Sr$_{2}$SiF$_{8}$ [No. 12], under uniaxial strain of +3% in the [001] direction, other dimensions fixed by SevenNet-l3i5 (machine-learned potential) => energy relative to the unstrained structure 4.769 meV per atom, longitudinal stress in uniaxial tension (+) or compression (−) 3.271 GPa
ordered AgAlSe$_{1.5}$Te$_{0.5}$ [No. 5], biaxially strained by -3% in the (001) plane, cell otherwise fixed by PET-OMAD-S (machine-learned potential) => energy relative to the unstrained structure 18.11 meV per atom, avg. in-plane stress (+ = tension) -3.984 GPa
Ba$_{2}$MgS$_{2}$Br$_{2}$ [No. 139], biaxially strained by +2% in the (100) plane, cell otherwise fixed by PBEsol => energy relative to the unstrained structure 6.248 meV per atom, avg. in-plane stress (+ = tension) 1.671 GPa
ordered BeSnP$_{1.5}$As$_{0.5}$ [No. 5], biaxial ε$_{∥}$ = +2.4%, (001) plane by SevenNet-0+D3(BJ) (machine-learned potential) => energy relative to the unstrained structure 7.222 meV per atom, avg. in-plane stress (+ = tension) 2.427 GPa
γ-WO$_{3}$, under uniaxial strain of +2% in the [010] direction by PET-MAD-S 1.6 (machine-learned potential) => energy relative to the unstrained structure 0.788 meV per atom, longitudinal stress in uniaxial tension (+) or compression (−) 1.014 GPa
alpha-PbO2-type TiO$_{2}$, under uniaxial strain of +2.4% in the [010] direction, other dimensions fixed by PBEsol+U => energy relative to the unstrained structure 5.620 meV per atom, longitudinal stress in uniaxial tension (+) or compression (−) 7.550 GPa
B$_{3}$PAsSb [No. 8], under uniaxial strain of -0.8% in the [100] direction by PBEsol => energy relative to the unstrained structure 0.916 meV per atom, longitudinal stress in uniaxial tension (+) or compression (−) -2.537 GPa
Ag2O3 [Fdd2], -1.5% uniaxial strain along [001] by AM05 => energy relative to the unstrained structure 0.417 meV per atom, longitudinal stress in uniaxial tension (+) or compression (−) -0.498 GPa
ordered CaAuAs$_{0.5}$P$_{0.5}$ [No. 156], under +1.8% shear between [0001] and [11-20] by vdW-DF-cx => energy relative to the unstrained structure 0.628 meV per atom, shear stress 0.524 GPa
W2S3Te [P3m1], +2% uniaxial strain along [11-20], other dimensions held by rVV10 => energy relative to the unstrained structure 4.770 meV per atom, longitudinal stress in uniaxial tension (+) or compression (−) 3.654 GPa
Sr$_{2}$CN$_{2}$F$_{2}$ [No. 164], under uniaxial strain of +1% in the [1-100] direction by optB88-vdW => energy relative to the unstrained structure 0.372 meV per atom, longitudinal stress in uniaxial tension (+) or compression (−) 0.720 GPa
BaSi$_{2}$ [No. 191], biaxially strained by -3% in the (11-20) plane, cell otherwise fixed by SevenNet-0 (machine-learned potential) => energy relative to the unstrained structure 15.10 meV per atom, avg. in-plane stress (+ = tension) -3.415 GPa